Computed values

Q: What does r2SCAN+rVV10 give for C<sub>2</sub>Cl<sub>2</sub>FNS in #19?
A: The electron effective mass m* is 2.46 m_0.

Q: What does GLLB-SC give for AlBN<sub>2</sub> in #115 (-3% (110) biaxial strain)?
A: The electron effective mass m* is 0.44 m_0.

Task: estimate the WC result for cubic calcium difluoride (uniaxial strain ∥ [111]: -1%).
Answer: electron effective mass m* 0.55 m_0

Task: estimate the DFT (r2SCAN) result for CsKSF<sub>6</sub> in #149 (remark: doubtful).
Answer: electron effective mass m* 2.41 m_0